Compound; Space group; System; Theory; Remark; Result
(001)-oriented BaIrGe₃ surface; I4mm; outermost layer Ba, subsurface Ge and, on the other side, outermost layer Ir, subsurface 2 Ge; r²SCAN; -; "mean surface energy 1.19 J/m²; mean tensile surface stress averaged over directions 0.6 N/m"
HgIn2Te2; P21/m; (100) surface, ending in Te over In, Te and HgIn; r2SCAN+rVV10; -; tensile surface stress averaged over directions 0.6 N/m
hexagonal La₂O₃; P3̄m1; C substituting for La; PBE0; "C_La can rearrange into a lower defect; the host may rearrange around C_La(+3)"; transition level above valence band (+4/+3) 0.75 eV
(101̄2)-oriented HoCuSi surface; P6₃/mmc; outermost layer CuSi, subsurface 2 Ho; r²SCAN; -; surface energy 1.40 J/m2